Computed values

According to PBE0-D3(BJ)/SMD//B3LYP-D4, the aqueous cleavage of the Sn-O bond of Sn(CH3)(OH)2-OSn(OH)2CH3 (a cluster model of a tin-oxo resist) by NH3 (3 further explicit waters, etchant at 1 mol/L, a path on which the metal first binds the new group) (remark: this method missed its lab check; the metal has fewer neighbors than in many solids, so may react far more easily than its film; the metal may hold too few waters; ωB97M-V's barriers on metals are below measured ones; forms with a further bridge, which can be much lower, were left out) has a Gibbs free energy of activation ΔG‡ at 25 °C for the greatest climb from the reactants or any previously reached minimum of 26.4 kJ/mol and a log10 of the per-bond transition state theory rate in s⁻¹ at 25 °C in 1 M etchant of 8.2. According to LC-ωPBE-D3(BJ)/SMD//B3LYP-D4, the aqueous cleavage of the Si-H bond of Si(OSiH3)3-H (a cluster model of silicon's native oxide) by H2F3⁻ (3 further explicit waters, etchant at 1 mol/L, associative path) (remark: this method missed its lab check; B3LYP-D4 and ωB97M-V disagree, so the saddle may be misplaced) has a Gibbs free energy of activation ΔG‡ at 25 °C for the greatest climb from the reactants or any previously reached minimum of 87.1 kJ/mol and a log10 of the per-bond transition state theory rate in s⁻¹ at 25 °C in 1 M etchant of -2.5. According to ωB97M-V/SMD//B3LYP-D4, the aqueous oxidation of the Si-H bond of SiH-H on an edge of a ten-atom cage cut from silicon and capped with H, as on a (100) face (a cluster model of silicon) by H2O2 (stepwise oxidation mechanism, 3 additional explicit waters, etchant concentration 1 mol/L) (remark: this method missed its lab check) has a Gibbs free energy of activation ΔG‡ at 25 °C for the greatest climb from the reactants or any previously reached minimum of 137.2 kJ/mol, a log10 of the per-bond transition state theory rate in s⁻¹ at 25 °C in 1 M etchant of -11.2 and a log10 of the bimolecular Eyring rate constant per bond (L mol⁻¹ s⁻¹, 25 °C, dilute limit) of -11.2. According to ωB97M-V/SMD//B3LYP-D4, B–O bond scission by HF(aq) in the BF2-OSi(OH)3 cluster model of borosilicate glass (with 3 extra explicit water molecules and 1 M etchant, via an associative route) (remark: this method missed its lab check; rough, as its top isn't a saddle) has a Gibbs free energy of activation ΔG‡ at 25 °C for the greatest climb from the reactants or any previously reached minimum of 83.4 kJ/mol, a log10 of the per-bond transition state theory rate in s⁻¹ at 25 °C in 1 M etchant of -1.8 and a log10 of the bimolecular Eyring rate constant per bond (L mol⁻¹ s⁻¹, 25 °C, dilute limit) of 6.2. According to PBE0-D3(BJ)/SMD//B3LYP-D4, the aqueous cleavage of the Si-H bond of Si(BH3⁻)(SiH3)(OH)-H (a cluster model of silicon with boron) by HF (3 further explicit waters, etchant at 1 mol/L, an alternative to the lowest path found, dissociative path) (remark: this method missed its lab check; rough, as a constrained structure stands in for a saddle) has a Gibbs free energy of activation ΔG‡ at 25 °C for the greatest climb from the reactants or any previously reached minimum of 109.6 kJ/mol. According to LC-ωPBE-D3(BJ)/SMD//B3LYP-D4, the aqueous cleavage of the P-O bond of PO(OH)2-OSi(OH)3 (a cluster model of phosphosilicate glass) by water (helped by H3PO4) (3 added explicit waters, c(etchant) = 1 mol/L, associative path instead of the lowest path located) (remark: this method missed its lab check) has a Gibbs free energy of activation ΔG‡ at 25 °C for the greatest climb from the reactants or any previously reached minimum of 109.6 kJ/mol. At the LC-ωPBE-D3(BJ)/SMD//B3LYP-D4 level, the silicon nitride wet-etch step in which aqueous H3O⁺ breaks the Si-N bond of the model cluster Si(NHSiH3)3-NH2 by acid hydrolysis (with 3 extra explicit water molecules and 1 M etchant, via an associative route) (remark: this method missed its lab check; ωB97M-V's Si-N barriers are far below those from measured etch rates) shows a Gibbs free energy of activation ΔG‡ at 25 °C for the greatest climb from the reactants or any previously reached minimum of 32.9 kJ/mol and a log10 of the per-bond transition state theory rate in s⁻¹ at 25 °C in 1 M etchant of 7.0. According to ωB97M-V/SMD//B3LYP-D4, the aqueous cleavage of the Si-O bond of Si(NHSiH3)2(OH)-OSiH3 (a cluster model of silicon oxynitride) by HF2⁻ (3 further explicit waters, etchant at 1 mol/L, associative path) (remark: this method missed its lab check) has a Gibbs free energy of activation ΔG‡ at 25 °C for the greatest climb from the reactants or any previously reached minimum of 45.6 kJ/mol, a log10 of the per-bond transition state theory rate in s⁻¹ at 25 °C in 1 M etchant of 4.8 and a log10 of the bimolecular Eyring rate constant per bond (L mol⁻¹ s⁻¹, 25 °C, dilute limit) of 4.8. At the ωB97M-V/C-PCM//B3LYP-D4 level, hydrolysis of Ga(OH)2(H2O)–PH2 (a cluster mimicking GaP) at the Ga–P bond promoted by NH3(aq) (1 M etchant, +3 explicit H2O, hydrolytic cleavage) (remark: this method missed its lab check; the metal has fewer neighbors than in many solids, so may react far more easily than its film; the metal may hold too few waters; ωB97M-V's barriers on metals are below measured ones) shows a Gibbs free energy of activation ΔG‡ at 25 °C for the greatest climb from the reactants or any previously reached minimum of 90.3 kJ/mol and a log10 of the per-bond transition state theory rate in s⁻¹ at 25 °C in 1 M etchant of -3.0. At the ωB97M-V/C-PCM//B3LYP-D4 level, the aqueous cleavage of the Sn-O bond of Sn(OH)2F-OSn(OH)3 (a cluster model of SnO2) by water (3 further explicit waters, in pure water, hydrolysis) (remark: this method missed its lab check; the metal has fewer neighbors than in many solids, so may react far more easily than its film; the metal may hold too few waters; ωB97M-V's barriers on metals are below measured ones; forms with a further bridge, which can be much lower, were left out) shows a Gibbs free energy of activation ΔG‡ at 25 °C for the greatest climb from the reactants or any previously reached minimum of 38.8 kJ/mol and a per-bond log10 TST rate (rate in s⁻¹) in water alone at T = 25 °C of 6.0. According to LC-ωPBE-D3(BJ)/SMD//B3LYP-D4, the aqueous cleavage of the B-O bond of B(OH)2-OPO(OH)2 (a cluster model of borophosphosilicate glass) by HF with H3O⁺ (3 further explicit waters, etchant at 1 mol/L, its parts already together, an alternative to the lowest path found, associative path) (remark: this method missed its lab check) has a Gibbs free energy of activation ΔG‡ at 25 °C for the greatest climb from the reactants or any previously reached minimum of 36.6 kJ/mol. According to ωB97M-V/C-PCM//B3LYP-D4, the aqueous cleavage of the Si-N bond of Si(OPO(OH)2)(OH)2-NHSiH3 (a cluster model of nitride in phosphoric acid) by acid hydrolysis with H3O⁺ (with 3 extra explicit water molecules and 1 M etchant, via an associative route) (remark: this method missed its lab check; ωB97M-V's Si-N barriers are far below those from measured etch rates) has a Gibbs free energy of activation ΔG‡ at 25 °C for the greatest climb from the reactants or any previously reached minimum of 26.3 kJ/mol and a log10 of the per-bond transition state theory rate in s⁻¹ at 25 °C in 1 M etchant of 8.2. According to ωB97M-V/C-PCM//B3LYP-D4, Si–Ge bond cleavage in SiHF2-GeH3 (a cluster model of SiGe) by F⁻ in aqueous solution (3 added explicit waters, c(etchant) = 1 mol/L, associative path instead of the lowest path located) (remark: this method missed its lab check; rough, as a constrained structure stands in for a saddle; ωB97M-V's barriers for Ge and SiGe are far above those from measured etch rates) has a Gibbs free energy of activation ΔG‡ at 25 °C for the greatest climb from the reactants or any previously reached minimum of 43.0 kJ/mol. According to ωB97M-V/SMD//B3LYP-D4, the Si(OH)F-Si + F⁻ reaction in water (Si–Si cleavage, (100)-like edge of the H-capped Si10 cage) (with 3 extra explicit water molecules and 1 M etchant, via an associative route) (remark: this method missed its lab check) has a Gibbs free energy of activation ΔG‡ at 25 °C for the greatest climb from the reactants or any previously reached minimum of 20.4 kJ/mol, a log10 of the per-bond transition state theory rate in s⁻¹ at 25 °C in 1 M etchant of 9.2 and a log10 of the bimolecular Eyring rate constant per bond (L mol⁻¹ s⁻¹, 25 °C, dilute limit) of 9.3. According to ωB97M-V/SMD//B3LYP-D4, H2SO4-induced splitting of In(OH)2(H2O)-PH2 (InP model cluster) at its In–P bond under aqueous conditions (1 M preassembled etchant plus 3 more explicit water molecules, initial binding of the incoming ligand at the metal, not the lowest channel identified) (remark: this method missed its lab check; the metal has fewer neighbors than in many solids, so may react far more easily than its film; the metal may hold too few waters; ωB97M-V's barriers on metals are below measured ones) has a Gibbs free energy of activation ΔG‡ at 25 °C for the greatest climb from the reactants or any previously reached minimum of 92.6 kJ/mol. At the DLPNO-CCSD(T)/CBS//B3LYP-D4 plus ωB97M-V/SMD solvation level, the aqueous cleavage of the Si-H bond of Si(OH)F2-H by HF (3 further explicit waters, etchant at 1 mol/L, an alternative to the lowest path found, associative path) (remark: this method missed its lab check) shows a Gibbs free energy of activation ΔG‡ at 25 °C for the greatest climb from the reactants or any previously reached minimum of 75.7 kJ/mol. According to PBE0-D3(BJ)/SMD//B3LYP-D4, the aqueous cleavage of the Ge-Ge bond of GeH2(GeH3)-GeH3 (a cluster model of germanium) by two HF (direct reaction with 1 M pre-associated etchant without forming an adduct, 3 extra explicit solvent waters) (remark: this method missed its lab check; ωB97M-V's barriers for Ge and SiGe are far above those from measured etch rates) has a Gibbs free energy of activation ΔG‡ at 25 °C for the greatest climb from the reactants or any previously reached minimum of 166.8 kJ/mol and a log10(k_Eyring/s⁻¹) per bond at 25 °C with 1 mol/L pre-associated etchant of -16.4. According to ωB97M-V/SMD//B3LYP-D4, Ga–N bond cleavage in Ga(OH)2(H2O)-NHGa(OH)2(H2O) (a cluster model of GaN) by OH⁻ in aqueous solution (1 M etchant, +3 explicit H2O, hydrolytic cleavage) (remark: this method missed its lab check; the metal has fewer neighbors than in many solids, so may react far more easily than its film; the metal may hold too few waters; ωB97M-V's barriers on metals are below measured ones; forms with a further bridge, which can be much lower, were left out) has a Gibbs free energy of activation ΔG‡ at 25 °C for the greatest climb from the reactants or any previously reached minimum of 63.2 kJ/mol and a log10 of the per-bond transition state theory rate in s⁻¹ at 25 °C in 1 M etchant of 1.7. According to DLPNO-CCSD(T)/CBS//B3LYP-D4 plus ωB97M-V/SMD solvation, Ge-Si bond oxidation in an aqueous medium with H2O2 as the oxidizing agent (SiGe represented by a Ge(SiH3)(OH)2-SiH3 cluster) (no further explicit waters, etchant at 1 mol/L, one-step oxidation) (remark: this method missed its lab check; B3LYP-D4 and ωB97M-V disagree, so the saddle may be misplaced; a lower path may exist; ωB97M-V's barriers for Ge and SiGe are far above those from measured etch rates) has a Gibbs free energy of activation ΔG‡ at 25 °C for the greatest climb from the reactants or any previously reached minimum of 135.4 kJ/mol and a log10 of the per-bond transition state theory rate in s⁻¹ at 25 °C in 1 M etchant of -10.9. According to ωB97M-V/SMD//B3LYP-D4, the aqueous cleavage of the Si-Si bond of Si(OSiH3)(SiH3)2-SiH3 (a cluster model of silicon under its native oxide) by F⁻ (with 3 extra explicit water molecules and 1 M etchant, via an associative route) (remark: this method missed its lab check) has a Gibbs free energy of activation ΔG‡ at 25 °C for the greatest climb from the reactants or any previously reached minimum of 87.9 kJ/mol, a log10 of the per-bond transition state theory rate in s⁻¹ at 25 °C in 1 M etchant of -2.6 and a log10 of the bimolecular Eyring rate constant per bond (L mol⁻¹ s⁻¹, 25 °C, dilute limit) of -2.6. At the LC-ωPBE-D3(BJ)/SMD//B3LYP-D4 level, the aqueous cleavage of the Ge-Ge bond of GeH3-GeH3 (a cluster model of germanium) by HF2⁻ (direct reaction in 1 M etchant without forming an adduct, 3 extra explicit solvent waters) (remark: this method missed its lab check; rough, as its top isn't a saddle; ωB97M-V's barriers for Ge and SiGe are far above those from measured etch rates) shows a Gibbs free energy of activation ΔG‡ at 25 °C for the greatest climb from the reactants or any previously reached minimum of 166.1 kJ/mol and a log10 of the per-bond transition state theory rate in s⁻¹ at 25 °C in 1 M etchant of -16.3. At the ωB97M-V/C-PCM//B3LYP-D4 level, Si–Ge bond cleavage in Si(GeH3)2F-GeH3 (a cluster model of SiGe) by OH⁻ in aqueous solution (with 3 extra explicit water molecules and 1 M etchant, via an associative route) (remark: this method missed its lab check; ωB97M-V's barriers for Ge and SiGe are far above those from measured etch rates) shows a Gibbs free energy of activation ΔG‡ at 25 °C for the greatest climb from the reactants or any previously reached minimum of 28.5 kJ/mol and a log10 of the per-bond transition state theory rate in s⁻¹ at 25 °C in 1 M etchant of 7.8. At the ωB97M-V/C-PCM//B3LYP-D4 level, the HF-assisted hydrolysis of the Si–Cl bond in SiCl3-Cl in aqueous solution (3 added explicit waters, c(etchant) = 1 mol/L, associative path instead of the lowest path located) (remark: this method missed its lab check) shows a Gibbs free energy of activation ΔG‡ at 25 °C for the greatest climb from the reactants or any previously reached minimum of 60.2 kJ/mol. According to PBE0-D3(BJ)/SMD//B3LYP-D4, Ga-Sb bond oxidation in an aqueous medium with H2O2 as the oxidizing agent (GaSb represented by a GaCl2(H2O)-SbH2 cluster) (stepwise oxidation mechanism, 3 additional explicit waters, etchant concentration 1 mol/L) (remark: this method missed its lab check; B3LYP-D4 and ωB97M-V disagree, so the saddle may be misplaced; the metal has fewer neighbors than in many solids, so may react far more easily than its film; the metal may hold too few waters; ωB97M-V's barriers on metals are below measured ones) has a Gibbs free energy of activation ΔG‡ at 25 °C for the greatest climb from the reactants or any previously reached minimum of 81.6 kJ/mol and a log10 of the per-bond transition state theory rate in s⁻¹ at 25 °C in 1 M etchant of -1.5.